Au3In4 (C2/m), neutral v(In) (6-fold site), supercell size: 28 atoms
functional: DFT-r2SCAN
mean outward NN displacement Δr around the defect: 0.061 Å
maximum displacement of a host atom from its unrelaxed position: 0.129 Å

CuGa4AlO8 (F-43m), neutral v(Ga), supercell size: 28 atoms
functional: DFT-r2SCAN
mean outward NN displacement Δr around the defect: 0.174 Å
maximum displacement of a host atom from its unrelaxed position: 0.277 Å

InGa2As3 (Pmm2), neutral As(In), supercell size: 24 atoms
functional: DFT-r2SCAN
mean outward NN displacement Δr around the defect: -0.001 Å
maximum displacement of a host atom from its unrelaxed position: 0.054 Å

PdNi3GeSi3 (R3), neutral v(Ni), supercell size: 32 atoms
functional: DFT-r2SCAN
mean outward NN displacement Δr around the defect: -0.038 Å
maximum displacement of a host atom from its unrelaxed position: 0.210 Å

Ti6PtGe2 (P-62m), neutral v(Ge), supercell size: 27 atoms
functional: DFT-r2SCAN
mean outward NN displacement Δr around the defect: 0.026 Å
maximum displacement of a host atom from its unrelaxed position: 0.123 Å

barium peroxide (Cmce), neutral v(O) (site 2 of 2), supercell size: 24 atoms
functional: DFT-r2SCAN
mean outward NN displacement Δr around the defect: -1.169 Å
maximum displacement of a host atom from its unrelaxed position: 1.176 Å

Ca2AgZn2P3 (P63/mmc), neutral Ag vacancy, 48-atom cell
functional: DFT-r2SCAN
mean outward NN displacement Δr around the defect: -0.101 Å
maximum displacement of a host atom from its unrelaxed position: 0.126 Å

LaCoAs2 (P4/nmm), neutral As(Co), supercell size: 32 atoms
functional: DFT-r2SCAN
mean outward NN displacement Δr around the defect: 0.336 Å
maximum displacement of a host atom from its unrelaxed position: 0.363 Å

Ga6AlSb7 (Cm), neutral v(Ga) (site 6 of 6), supercell size: 42 atoms
functional: DFT-PBEsol
mean outward NN displacement Δr around the defect: -0.357 Å
maximum displacement of a host atom from its unrelaxed position: 0.399 Å

Zr2Pd2Cu2GaAl (P-4m2), neutral Ga-on-Al antisite, 32-atom cell
functional: DFT-r2SCAN
mean outward NN displacement Δr around the defect: 0.039 Å
maximum displacement of a host atom from its unrelaxed position: 0.042 Å

La5B2N4O2 (P-1), neutral v(La) (6-fold site), supercell size: 26 atoms
functional: DFT-r2SCAN
mean outward NN displacement Δr around the defect: 0.226 Å
maximum displacement of a host atom from its unrelaxed position: 0.318 Å

BaCu4As2 (R-3m), neutral v(Ba), supercell size: 28 atoms
functional: DFT-PBEsol
mean outward NN displacement Δr around the defect: -0.010 Å
maximum displacement of a host atom from its unrelaxed position: 0.063 Å